First-principles data

| Compound | Space group | Case | Method | Remark | Result |
|---|---|---|---|---|---|
| cubic diamond (C) | - | substitutional gallium, charge +1, spin 1, about C3v symmetry, nucleus: C with 4 C at 1.53 to 1.54 Å, 2.35 Å from the atom with the most spin, mean of 6 alike | r²SCAN on HSE06 geometries | probably depends on the cell's size; in a test radical the isotropic part was over 25% off the all-electron value | A<sub>iso</sub>(¹³C) 6.84 MHz; ¹³C anisotropic hyperfine parameter b (A∥ = a + 2b) 2.36 MHz |
| 3C-SiC | No. 216 | substitutional boron impurity at the silicon site adjacent to a substitutional boron impurity at the silicon site, 3C polytype, charge -1, spin 1/2, about Cs symmetry, nucleus: C with 1 B at 1.79 Å and 3 Si at 1.88 Å, 2.72 Å from the atom with the most spin | DD-PBE0 on HSE06 geometries | - | A<sub>iso</sub>(¹³C) 43.9 MHz; ¹³C anisotropic hyperfine parameter b (A∥ = a + 2b) 6.68 MHz; Voronoi spin population of the atom 0.067 electrons |